Task: estimate the DFT (PBEsol) result for trigonal intermetallic La$_{9}$Mn$_{2}$Sn$_{3}$ (space group P-3m1).
Answer: volume 28.6 Å³ per atom